PET-OMat-S (machine-learned potential) run on Ba3Hf2S7 (I4/mmm) finished: formation enthalpy = -1.89 eV/atom
PBEsol+DMFT run on CaLaIrNi (Amm2, #38) finished: calculated energy gap = 0.00 eV
DFT-r2SCAN run on Ni5Cu2 (Immm, #71) finished: N(E) within ~0.2 eV of EF = 1.079 states/eV per atom, spin polarisation of the electronic states near the Fermi level = -71.52 %, largest local spin magnetic moment μ_spin = 0.736 μ_B
r2SCANh run on MgPbP2 (I-42d, #122), [001] axis strained uniaxially by +1.6% finished: photon energy at which the absorption coefficient reaches 10 μm⁻¹ = 1.929 eV, R at 589 nm = 41.28 %, real refractive index (589 nm) = 4.329, 589 nm extinction coefficient = 1.044, real refractive index (193 nm) = 1.674, 193 nm extinction coefficient = 2.382
PET-OMAD-S (machine-learned potential) run on BaAg2SnSe2Te2 (Fmm2) (remark: without LO-TO splitting) finished: top zone-centre optical mode = 222 cm⁻¹
DFT-r2SCAN run on MAX-phase Nb2GaC, [11-20] axis strained uniaxially by +0.8% finished: N(E) within ~0.2 eV of EF = 0.425 states/eV per atom, total energy per atom referenced to zero strain = 0.704 meV atom⁻¹, uniaxial stress (+ tensile, − compressive) = 1.917 GPa
DFT-PBEsol run on B5P2Bi2Sb (R3m, #160) (remark: doubtful: the gap is so narrow that the bands may be crossed or inverted) finished: calculated lowest direct band-gap energy E_dir = 0.435 eV
MACE-MPA-0 (machine-learned potential) run on C3H7AsO2 (P-1) (remark: doubtful: it includes the strain energy of another functional's geometry) finished: formation enthalpy = -0.40 eV/atom
DFT-PBEsol run on ScInBr6 (Fm-3m, #225) finished: Poisson's ratio νH in the Hill approximation = 0.282, isotropic aggregate VP = 4.040 km/s, aggregate shear-wave velocity VS = 2.228 km/s, elastic-constant Debye temperature TD = 222.1 K
DFT-HSE06 run on NaCdI3 (R-3, #148), (0001)-plane biaxial strain: +2% finished: calculated energy gap = 3.22 eV
DFT-PBEsol run on Mn2Ag2AsS6 (C2/c, #15) (remark: doubtful: the cells may differ in a second way, such as a distortion that only some of them made, so their differences needn't come from the stated change) finished: largest local spin magnetic moment μ_spin = 2.234 μ_B, total energy with respect to the C2/m configuration with 67% unlike-atom pairs = -26.86 meV atom⁻¹
SCAN run on YTe (P-6m2, #187) finished: formation enthalpy = -1.44 eV/atom